DFT results

- monoclinic Cs4RhO4 (No. 12): r2SCAN meta-GGA avg. NN distance at the Rh site (4 neighbors) 1.919 angstrom